Simulation summary

With B2GP-PLYP-D3(BJ)//ωB97X-D3(BJ), we obtain for the gas-phase dissociative electron attachment e⁻ + ReO3(OH) → ReO3 + OH⁻ (remark: not checked against measurements) a thermochemical threshold energy at 0 K of 2.97 eV.

With r2SCAN-D4//ωB97X-D3(BJ), we obtain for the gas-phase dissociative electron attachment e⁻ + SiPhCl3 → SiPhCl2⁻ + Cl (remark: not checked against measurements) a thermochemical threshold energy at 0 K of 2.48 eV.